{"formula": "amorphous HfO2 with 6.7 OH per nm²", "case": "surface Hf atom (bonded to 6 O, and to F of the adsorbate; 3.3 Å below the adsorbate-free surface's top heavy atom) beside intact adsorbed BF3, coverage 0.84 per nm²", "xc": "r2SCAN ΔSCF on r2SCAN+rVV10 geometries", "remark": "its lab check passed, but had no case like this; one small patch, and a learned potential made the glass; a bond of the surface opens; less sure for a transition metal in a compound", "Hf 4f7/2 BE shift from the substrate signal [eV]": 0.41, "Hf 4f7/2 CLS in the initial-state approximation, relative to the substrate peak [eV]": 0.30, "final-state contribution to the Hf 4f7/2 core-level shift relative to the substrate peak [eV]": 0.11}